Computed values

1. AlPdSr₂ (11-20) (R3m), 13.1 Å thick layer: hybrid DFT (HSE06) work function 2.83 eV
2. AuPdSb₂, slab model of the (10-10) surface, ~15 Å thick: hybrid DFT (HSE06) work function 4.68 eV
3. La2C2O, (010) film, about 9 Å thick (on the ordered crystal's own axes), with B for the outermost C: BLYP work function 2.60 eV
4. HfTiSe4, sheet: DFT (LDA) work function 5.54 eV
5. Au₂Y₃Ge₄ (010) (C2/m), 8.7 Å thick layer: TM work function 3.73 eV
6. InAgPdHf (110) (F-43m), 4.7 Å thick layer: hybrid DFT (HSE06) work function 4.09 eV
7. Y₂La₃Mg (101) (P4/mmm), 10.6 Å thick layer: DFT (r2SCAN) work function 3.04 eV
8. AuRa₂O₃, slab model of the (001) surface, roughly 13 angstroms thick, using the ordered phase's crystallographic axes, outermost radium atoms replaced by calcium: hybrid DFT (HSE06) work function 2.91 eV
9. AgPd₄ (001) (Immm), 6.9 Å thick layer: HISS work function 5.16 eV
10. Ag₇Pd₂ (10-10) (P-31m), 12.8 Å thick layer: DFT (r2SCAN) work function 4.37 eV
11. In₂Pd (100) (I4/mcm), 13.1 Å thick layer: v2-sregTM work function 3.85 eV
12. ZnMn₂C (10-10) (P6₃/mmc), 4.9 Å thick layer: DFT-PBEsol work function 4.44 eV
13. Pt₂Y₃Si₃ (010) (Cmcm), 10.3 Å thick layer: DFT-PBEsol work function 3.16 eV
14. IrYGe (110) (Pnma), 7.2 Å thick layer: DFT-PBEsol work function 3.84 eV
15. AlGa₂Ni₄Y (11-20) (R-3m), 10.0 Å thick layer: DFT (LDA) work function 4.51 eV
16. Co₅Ge₃ (10-11) (P6₃/mcm), 5.6 Å thick layer: hybrid DFT (HSE06) work function 4.25 eV
17. Ni5AsTe2, sheet: hybrid DFT (HSE06) work function 4.57 eV
18. Au₃LaSr (001) (Cmcm), 4.6 Å thick layer: DFT-PBEsol work function 3.52 eV
19. LaCu2, (110) film, about 13 Å thick, with Au for the outermost Cu: BEEF-vdW work function 3.62 eV
20. RhYPO (100) (P4/nmm), 11.7 Å thick layer: DFT-PBEsol work function 4.15 eV
21. Zr2TiTe6 (C2/m), sheet, 2 layers: rMS-RPBEl work function 4.81 eV
22. CuAuRh₂Sc₄ (10-10) (R-3m), 6.6 Å thick layer: HISS work function 3.40 eV
23. CoZrGe (001) (Pnma), 7.1 Å thick layer: DFT-PBEsol work function 3.67 eV
24. AlZn₂Au₄Mg (10-10) (R-3m), 6.5 Å thick layer: hybrid DFT (HSE06) work function 4.26 eV
25. HfPdCu (I4mm), (110) surface, 9.5 Å film: AM05 work function 3.90 eV
26. ZnTi₂Zr₃, slab model of the (110) surface, approximately 9 Å thick, with Mn on the outermost Ti sites: hybrid DFT (HSE06) work function 3.55 eV
27. ZnCuLaMg (110) (F-43m), 9.7 Å thick layer: hybrid DFT (HSE06) work function 2.96 eV
28. CaY2Au3 (P4/mmm), (110) surface, 10.1 Å film: DFT (r2SCAN) work function 3.18 eV
29. SnCo₃Nb₂ (10-10) (P6₃/mmc), 8.6 Å thick layer: DFT (LDA) work function 4.05 eV
30. Sr5Ga2 (C2/c), (001) surface, 4.0 Å film: r²SCAN+SOC work function 2.52 eV
31. Al₂ZnBa (11-20) (R-3m), 8.6 Å thick layer: TM work function 3.30 eV
32. Sn₄Ni₂Pd (001) (C2/m), 5.1 Å thick layer: hybrid DFT (HSE06) work function 4.41 eV